CuNiY (110) (No. 51) (d_slab = 9.4 Å) was studied in hybrid DFT (HSE06) (remark: doubtful: it includes the strain energy of another functional's geometry), where its surface energy equals 1.26 J/m2.
Within r²SCAN+rVV10, Mn3P (001) (No. 63) (d_slab = 3.4 Å) (remark: not the ground state; doubtful: it includes the strain energy of another functional's geometry) is found to have a surface energy of 1.48 J/m2.
STeW (110) (No. 216) (d_slab = 9.0 Å) was studied in hybrid DFT (HSE06) (remark: doubtful: it includes the strain energy of another functional's geometry), where its surface energy equals 0.88 J/m2.
Within hybrid DFT (HSE06), Ba4Ca5Sr4 (101) (No. 87) (d_slab = 5.5 Å) (remark: doubtful: it includes the strain energy of another functional's geometry) is found to have a surface energy of 0.38 J/m2.